Relaxed structures from a DFT study of interstitial Ar at the 30° Shockley partial in Si (Fd-3m)

They can include metastable forms and reference structures, such as a clean host or a free molecule. Learned potentials proposed many of the starting structures, and made any amorphous part.

The defect in the dipole's cell (ArSi576), relaxed in r2SCAN:
577
Lattice="20.5541 -18.8822 0.9265 19.5229 18.8822 -0.7957 0 0 15.3992" pbc="T T T"
Si 11.993 9.035 -0.32
Si 27.568 9.816 -0.265
Si 16.498 5.889 -0.153
Si 25.382 6.665 -0.181
Si 25.363 9.014 -0.187
Si 14.234 9.815 -0.201
Si 14.261 12.183 -0.175
Si 21.014 2.739 -0.054
Si 16.547 3.533 -0.09
Si 23.223 3.527 -0.08
Si 23.171 5.88 -0.13
Si 18.723 6.668 -0.126
Si 18.707 9.024 -0.138
Si 20.931 9.806 -0.135
Si 20.942 12.162 -0.103
Si 23.161 12.948 -0.13
Si 16.505 12.955 -0.109
Si 23.198 15.304 -0.062
Si 16.567 15.314 -0.032
Si 18.809 16.108 -0.009
Si 12.377 -0.413 0.138
Si 14.547 0.389 0.064
Si 21.11 0.385 0.052
Si 25.745 -2.748 0.242
Si 12.42 -2.781 0.265
Si 28.086 -6.654 0.398
Si 10.288 -6.041 0.436
Si 10.284 -3.732 0.437
Si 30.324 -3.439 0.438
Si 30.323 -5.829 0.502
Si 8.049 -6.733 0.556
Si 5.881 -2.774 0.673
Si 32.629 -2.723 0.884
Si 5.957 -0.392 0.851
Si 3.795 0.411 0.945
Si 39.563 -0.406 1.077
Si 37.373 0.4 1.133
Si 4.069 2.766 1.166
Si 6.336 3.533 1.244
Si 6.379 5.898 1.319
Si 32.963 -0.386 1.449
Si 33.124 3.593 1.446
Si 33.138 5.934 1.487
Si 8.628 6.653 1.517
Si 28.705 6.7 1.602
Si 28.69 9.042 1.628
Si 10.877 9.847 1.578
Si 9.187 -0.627 1.716
Si 10.949 2.695 1.679
Si 30.923 2.834 1.672
Si 13.135 5.883 1.678
Si 26.506 5.887 1.73
Si 15.357 9.032 1.737
Si 24.254 9.797 1.747
Si 24.347 2.743 1.844
Si 13.171 3.519 1.758
Si 26.549 3.533 1.775
Si 19.84 5.881 1.806
Si 15.366 6.67 1.756
Si 22.057 6.663 1.795
Si 22.037 9.015 1.786
Si 17.59 9.81 1.784
Si 24.255 12.146 1.775
Si 17.611 12.169 1.817
Si 19.841 12.953 1.832
Si 24.464 0.389 1.931
Si 17.674 2.744 1.857
Si 19.892 3.526 1.86
Si 19.895 15.31 1.907
Si 22.12 16.107 1.887
Si 15.59 -0.402 2.037
Si 22.261 -0.402 1.969
Si 28.847 -0.35 1.953
Si 11.245 0.368 2.034
Si 17.794 0.391 1.996
Si 17.969 -16.113 2.105
Si 20.196 -15.318 2.085
Si 20.171 -3.537 2.108
Si 15.72 -2.756 2.125
Si 22.387 -2.754 2.111
Si 20.243 -12.961 2.154
Si 15.824 -12.163 2.21
Si 22.473 -12.176 2.169
Si 15.822 -9.813 2.232
Si 22.488 -9.817 2.196
Si 18.037 -9.029 2.193
Si 24.72 -9.037 2.242
Si 18.012 -6.676 2.178
Si 24.708 -6.674 2.218
Si 13.568 -5.911 2.242
Si 20.229 -5.891 2.167
Si 13.524 -3.557 2.191
Si 26.901 -3.519 2.208
Si 11.388 -9.074 2.348
Si 26.939 -5.883 2.296
Si 9.171 -2.887 2.328
Si 29.124 -2.686 2.293
Si 29.202 -9.846 2.4
Si 11.375 -6.735 2.371
Si 30.946 0.594 2.414
Si 31.454 -6.652 2.464
Si 6.944 -5.959 2.499
Si 6.963 -3.62 2.547
Si 33.709 -5.913 2.677
Si 7.261 0.366 2.699
Si 33.768 -3.553 2.773
Si 36.034 -2.776 2.837
Si 2.728 -0.406 2.864
Si 0.541 0.4 2.92
Si 36.355 -0.428 3.078
Si 34.217 0.398 3.249
Si 7.48 2.708 3.152
Si 34.218 2.779 3.334
Si 32.03 6.711 3.427
Si 9.749 3.436 3.535
Si 29.797 3.707 3.544
Si 9.753 5.828 3.476
Si 29.79 6.016 3.542
Si 11.994 9.034 3.532
Si 11.988 6.652 3.576
Si 27.582 9.805 3.578
Si 14.313 2.737 3.724
Si 27.652 2.771 3.709
Si 16.492 5.885 3.697
Si 23.179 5.882 3.716
Si 18.718 6.666 3.723
Si 25.391 6.671 3.662
Si 18.706 9.023 3.711
Si 25.368 9.021 3.66
Si 14.234 9.81 3.655
Si 20.931 9.807 3.714
Si 14.261 12.177 3.686
Si 20.948 12.164 3.745
Si 16.503 12.952 3.749
Si 23.17 12.95 3.717
Si 27.689 0.406 3.835
Si 21.02 2.742 3.793
Si 16.538 3.527 3.761
Si 23.229 3.528 3.765
Si 16.565 15.31 3.834
Si 23.221 15.308 3.783
Si 18.945 -0.397 3.912
Si 25.517 -0.399 3.901
Si 14.432 0.386 3.943
Si 21.147 0.389 3.888
Si 18.804 16.105 3.851
Si 21.284 -16.114 4.002
Si 23.525 -15.319 4.025
Si 16.843 -3.541 4.049
Si 19.049 -2.75 4.022
Si 12.222 -0.43 4.044
Si 16.9 -15.306 4.059
Si 16.926 -12.953 4.118
Si 23.58 -12.959 4.097
Si 19.144 -12.169 4.089
Si 19.148 -9.813 4.115
Si 21.371 -9.031 4.118
Si 21.349 -6.675 4.101
Si 16.9 -5.894 4.104
Si 23.574 -5.896 4.127
Si 23.52 -3.54 4.058
Si 12.413 -2.777 4.121
Si 25.74 -2.745 4.095
Si 25.821 -12.183 4.161
Si 12.509 -9.84 4.246
Si 25.846 -9.815 4.181
Si 14.713 -9.032 4.166
Si 14.691 -6.683 4.156
Si 28.093 -6.653 4.247
Si 28.085 -9.033 4.297
Si 10.245 -5.92 4.292
Si 30.333 -5.832 4.348
Si 10.224 -3.558 4.299
Si 30.346 -3.442 4.281
Si 8.046 -6.73 4.405
Si 5.923 -2.793 4.515
Si 6.139 -0.43 4.639
Si 32.634 -2.73 4.677
Si 3.934 0.392 4.749
Si 30.944 0.627 4.813
Si 39.533 -0.411 4.977
Si 4.09 2.757 5.006
Si 33.001 -0.404 5.085
Si 37.352 0.395 5.05
Si 6.351 3.522 5.078
Si 6.388 5.891 5.16
Si 33.141 3.623 5.272
Si 33.144 5.957 5.333
Si 30.935 2.89 5.393
Si 8.633 6.651 5.362
Si 10.876 9.847 5.429
Si 10.921 2.681 5.544
Si 13.126 5.871 5.532
Si 28.692 6.726 5.498
Si 28.686 9.06 5.501
Si 13.156 3.503 5.613
Si 26.533 3.552 5.627
Si 26.495 5.903 5.587
Si 15.36 6.66 5.608
Si 22.058 6.664 5.64
Si 15.357 9.023 5.589
Si 22.037 9.016 5.634
Si 17.591 9.803 5.635
Si 24.252 9.797 5.595
Si 24.251 12.145 5.629
Si 28.967 -0.358 5.69
Si 17.677 2.746 5.702
Si 24.337 2.747 5.699
Si 19.892 3.529 5.705
Si 19.841 5.883 5.653
Si 17.617 12.162 5.667
Si 19.847 12.95 5.681
Si 22.133 16.106 5.73
Si 15.622 -0.401 5.84
Si 22.232 -0.401 5.842
Si 17.814 0.393 5.814
Si 24.426 0.393 5.816
Si 19.906 15.307 5.754
Si 20.196 -15.316 5.944
Si 17.971 -16.115 5.967
Si 20.242 -12.958 6.008
Si 22.471 -12.171 6.023
Si 22.489 -9.811 6.047
Si 18.039 -9.025 6.045
Si 18.012 -6.673 6.032
Si 20.228 -5.891 6.019
Si 13.53 -3.558 6.039
Si 20.168 -3.537 5.959
Si 15.725 -2.755 5.966
Si 22.383 -2.753 5.962
Si 11.088 0.348 5.985
Si 15.831 -12.152 6.056
Si 15.824 -9.805 6.082
Si 24.722 -9.03 6.094
Si 24.714 -6.667 6.067
Si 13.574 -5.911 6.085
Si 26.948 -5.875 6.142
Si 26.914 -3.508 6.055
Si 29.151 -2.688 6.129
Si 29.203 -9.848 6.249
Si 11.387 -9.07 6.174
Si 11.378 -6.734 6.172
Si 31.448 -6.651 6.316
Si 9.145 -2.877 6.306
Si 6.938 -5.963 6.354
Si 6.946 -3.625 6.426
Si 33.696 -5.898 6.527
Si 33.738 -3.53 6.617
Si 36.004 -2.766 6.687
Si 2.799 -0.407 6.667
Si 0.613 0.399 6.739
Si 7.096 0.394 6.654
Si 36.184 -0.404 6.947
Si 9.144 -0.624 6.963
Si 7.451 2.725 7.022
Si 33.981 0.417 7.069
Si 34.171 2.783 7.177
Si 9.747 5.833 7.33
Si 32.029 6.722 7.276
Si 9.734 3.444 7.392
Si 29.837 3.577 7.373
Si 29.822 5.928 7.383
Si 11.984 6.653 7.427
Si 11.994 9.033 7.38
Si 27.566 9.824 7.433
Si 27.652 2.773 7.542
Si 16.498 5.889 7.548
Si 25.375 6.678 7.513
Si 25.36 9.024 7.511
Si 14.234 9.812 7.5
Si 14.262 12.18 7.526
Si 27.818 0.423 7.602
Si 14.327 2.738 7.571
Si 21.007 2.742 7.642
Si 16.546 3.533 7.611
Si 23.214 3.533 7.614
Si 23.167 5.885 7.567
Si 18.724 6.667 7.574
Si 18.708 9.023 7.563
Si 20.932 9.805 7.566
Si 20.943 12.161 7.599
Si 23.163 12.947 7.57
Si 16.505 12.953 7.59
Si 23.201 15.303 7.64
Si 25.61 -0.394 7.714
Si 21.093 0.388 7.741
Si 16.566 15.312 7.669
Si 18.81 16.106 7.691
Si 21.301 -16.114 7.848
Si 12.377 -0.412 7.838
Si 18.895 -0.399 7.769
Si 14.547 0.39 7.763
Si 16.873 -15.317 7.908
Si 23.539 -15.321 7.867
Si 23.587 -12.961 7.942
Si 19.136 -12.173 7.941
Si 21.352 -6.674 7.949
Si 16.833 -3.539 7.901
Si 23.523 -3.534 7.904
Si 19.039 -2.751 7.871
Si 25.749 -2.742 7.939
Si 16.914 -12.96 7.968
Si 25.828 -12.189 8.006
Si 19.146 -9.816 7.965
Si 25.847 -9.82 8.029
Si 14.707 -9.033 8.017
Si 21.37 -9.031 7.968
Si 14.68 -6.684 8.008
Si 16.89 -5.893 7.955
Si 23.578 -5.892 7.975
Si 12.421 -2.78 7.965
Si 12.493 -9.817 8.097
Si 28.085 -9.035 8.146
Si 28.088 -6.654 8.098
Si 10.289 -6.039 8.136
Si 10.284 -3.73 8.136
Si 30.33 -3.439 8.137
Si 30.325 -5.831 8.201
Si 8.049 -6.728 8.255
Si 5.884 -2.776 8.374
Si 32.604 -2.717 8.538
Si 5.963 -0.394 8.554
Si 3.803 0.41 8.649
Si 39.569 -0.409 8.778
Si 37.38 0.396 8.834
Si 4.072 2.765 8.867
Si 6.338 3.533 8.945
Si 32.841 -0.377 8.979
Si 6.38 5.897 9.019
Si 33.119 3.613 9.136
Si 33.135 5.949 9.181
Si 8.628 6.652 9.216
Si 30.901 2.901 9.325
Si 28.694 6.724 9.308
Si 28.685 9.059 9.332
Si 10.877 9.845 9.277
Si 9.19 -0.627 9.418
Si 10.95 2.695 9.379
Si 13.135 5.883 9.379
Si 26.495 5.908 9.425
Si 15.357 9.033 9.439
Si 24.254 9.798 9.449
Si 24.334 2.748 9.537
Si 13.172 3.519 9.459
Si 26.529 3.559 9.463
Si 19.839 5.881 9.507
Si 15.366 6.671 9.457
Si 22.057 6.664 9.496
Si 22.038 9.016 9.487
Si 17.591 9.81 9.485
Si 24.256 12.146 9.477
Si 17.61 12.169 9.518
Si 19.841 12.952 9.533
Si 28.815 -0.374 9.582
Si 24.429 0.393 9.606
Si 17.674 2.744 9.558
Si 19.89 3.527 9.561
Si 19.894 15.309 9.608
Si 22.12 16.106 9.588
Si 15.589 -0.401 9.738
Si 22.235 -0.402 9.654
Si 11.247 0.368 9.735
Si 17.793 0.391 9.697
Si 17.974 -16.116 9.804
Si 20.198 -15.319 9.785
Si 20.166 -3.538 9.805
Si 15.721 -2.755 9.825
Si 22.38 -2.753 9.804
Si 20.244 -12.961 9.854
Si 15.824 -12.158 9.907
Si 22.473 -12.177 9.869
Si 15.822 -9.81 9.931
Si 22.487 -9.817 9.896
Si 18.037 -9.027 9.893
Si 24.719 -9.037 9.941
Si 18.011 -6.675 9.877
Si 24.706 -6.675 9.917
Si 13.569 -5.908 9.943
Si 20.227 -5.892 9.865
Si 13.524 -3.555 9.891
Si 26.896 -3.521 9.905
Si 30.883 0.633 9.86
Si 26.938 -5.885 9.994
Si 9.173 -2.887 10.029
Si 29.121 -2.696 9.985
Si 29.202 -9.847 10.099
Si 11.387 -9.068 10.051
Si 11.375 -6.731 10.073
Si 31.452 -6.655 10.161
Si 6.945 -5.96 10.202
Si 6.965 -3.621 10.249
Si 33.701 -5.9 10.367
Si 7.264 0.365 10.402
Si 33.744 -3.536 10.453
Si 36.016 -2.773 10.526
Si 2.729 -0.407 10.564
Si 0.541 0.399 10.62
Si 36.298 -0.42 10.746
Si 34.134 0.387 10.828
Si 7.481 2.708 10.853
Si 34.201 2.765 11.011
Si 32.026 6.707 11.128
Si 9.749 3.437 11.236
Si 29.784 3.711 11.228
Si 9.754 5.829 11.176
Si 29.783 6.019 11.239
Si 11.993 9.036 11.232
Si 11.988 6.654 11.276
Si 27.582 9.805 11.289
Si 27.602 0.426 11.415
Si 14.314 2.737 11.425
Si 27.63 2.787 11.382
Si 16.492 5.885 11.398
Si 23.179 5.882 11.418
Si 18.719 6.666 11.425
Si 25.39 6.673 11.366
Si 18.706 9.023 11.411
Si 25.367 9.022 11.363
Si 14.231 9.82 11.352
Si 20.931 9.807 11.415
Si 14.253 12.19 11.382
Si 20.948 12.164 11.446
Si 23.17 12.949 11.418
Si 16.498 12.956 11.445
Si 21.019 2.741 11.493
Si 16.54 3.527 11.463
Si 23.226 3.528 11.466
Si 16.553 15.315 11.526
Si 23.22 15.307 11.484
Si 18.794 16.107 11.545
Si 18.945 -0.397 11.613
Si 25.459 -0.405 11.57
Si 14.434 0.386 11.646
Si 21.146 0.388 11.588
Si 21.283 -16.115 11.702
Si 16.886 -15.315 11.749
Si 23.524 -15.32 11.725
Si 16.842 -3.542 11.749
Si 19.049 -2.751 11.721
Si 12.224 -0.43 11.746
Si 16.919 -12.96 11.814
Si 23.579 -12.961 11.797
Si 19.138 -12.173 11.787
Si 19.144 -9.817 11.814
Si 21.367 -9.035 11.817
Si 21.344 -6.679 11.799
Si 16.899 -5.895 11.804
Si 23.568 -5.9 11.825
Si 23.506 -3.544 11.751
Si 12.414 -2.777 11.823
Si 25.722 -2.747 11.783
Si 25.821 -12.185 11.861
Si 12.507 -9.843 11.947
Si 25.844 -9.817 11.88
Si 14.711 -9.034 11.866
Si 14.69 -6.685 11.856
Si 28.091 -6.655 11.946
Si 28.084 -9.035 11.996
Si 10.245 -5.92 11.995
Si 30.331 -5.835 12.044
Si 10.226 -3.559 12.001
Si 30.342 -3.447 11.975
Si 8.047 -6.731 12.11
Si 5.923 -2.793 12.216
Si 6.138 -0.431 12.339
Si 30.883 0.593 12.256
Si 32.628 -2.715 12.371
Si 3.932 0.392 12.45
Si 32.974 -0.373 12.709
Si 39.506 -0.407 12.661
Si 37.316 0.398 12.724
Si 4.088 2.757 12.706
Si 6.35 3.522 12.778
Si 6.388 5.891 12.86
Si 30.919 2.822 13.043
Si 33.123 3.586 12.961
Si 33.136 5.928 13.028
Si 8.633 6.652 13.062
Si 10.876 9.851 13.128
Si 28.844 -0.364 13.219
Si 10.922 2.682 13.244
Si 13.126 5.872 13.232
Si 28.701 6.704 13.21
Si 28.69 9.044 13.207
Si 13.156 3.504 13.313
Si 26.538 3.543 13.327
Si 26.498 5.894 13.288
Si 15.36 6.663 13.307
Si 22.059 6.662 13.342
Si 15.355 9.027 13.286
Si 22.037 9.015 13.335
Si 17.59 9.806 13.333
Si 24.253 9.794 13.299
Si 24.251 12.143 13.331
Si 17.679 2.745 13.404
Si 24.338 2.745 13.399
Si 19.895 3.527 13.408
Si 19.842 5.881 13.354
Si 17.613 12.166 13.364
Si 19.844 12.952 13.379
Si 19.9 15.31 13.449
Si 22.128 16.108 13.427
Si 15.626 -0.402 13.543
Si 22.235 -0.403 13.544
Si 17.82 0.392 13.519
Si 24.43 0.391 13.518
Si 20.186 -15.318 13.64
Si 17.958 -16.115 13.661
Si 20.237 -12.961 13.706
Si 22.467 -12.174 13.721
Si 22.484 -9.816 13.746
Si 18.035 -9.031 13.744
Si 18.009 -6.677 13.732
Si 20.225 -5.894 13.719
Si 13.531 -3.561 13.74
Si 20.167 -3.539 13.659
Si 26.884 -3.522 13.744
Si 15.726 -2.757 13.667
Si 22.382 -2.756 13.662
Si 11.087 0.348 13.685
Si 15.822 -12.166 13.753
Si 15.819 -9.816 13.781
Si 24.717 -9.036 13.793
Si 24.706 -6.675 13.766
Si 13.574 -5.914 13.785
Si 26.938 -5.886 13.839
Si 29.103 -2.696 13.789
Si 29.203 -9.847 13.948
Si 11.388 -9.077 13.876
Si 11.378 -6.74 13.873
Si 31.447 -6.647 14.015
Si 9.145 -2.877 14.006
Si 6.937 -5.963 14.056
Si 6.945 -3.625 14.127
Si 33.692 -5.884 14.227
Si 33.733 -3.512 14.323
Si 36.003 -2.762 14.386
Si 2.785 -0.405 14.361
Si 0.593 0.399 14.428
Si 7.095 0.395 14.353
Si 36.179 -0.4 14.636
Si 9.143 -0.624 14.661
Si 7.451 2.726 14.722
Si 33.978 0.404 14.784
Si 34.164 2.77 14.877
Ar 30.911 -0.302 15.025
Si 9.746 5.834 15.029
Si 32.031 6.698 14.977
Si 9.733 3.445 15.091
Si 29.86 3.495 15.08
Si 29.838 5.868 15.085
Si 11.984 6.655 15.127
Si 27.655 2.747 15.241
Si 27.82 0.399 15.286
Si 14.328 2.737 15.271
Si 25.613 -0.4 15.423
Si 21.294 -16.114 15.544
Si 18.906 -0.4 15.474
Si 16.863 -15.319 15.606
Si 23.534 -15.322 15.565
Si 23.584 -12.962 15.64
Si 19.132 -12.176 15.639
Si 21.35 -6.677 15.649
Si 16.835 -3.541 15.601
Si 23.522 -3.538 15.605
Si 19.042 -2.753 15.573
Si 16.911 -12.963 15.667
Si 25.826 -12.19 15.705
Si 19.144 -9.819 15.665
Si 25.846 -9.821 15.728
Si 14.705 -9.042 15.716
Si 21.368 -9.034 15.668
Si 14.679 -6.691 15.708
Si 16.889 -5.896 15.655
Si 23.575 -5.895 15.676
Si 12.493 -9.835 15.796
Si 28.084 -9.035 15.845
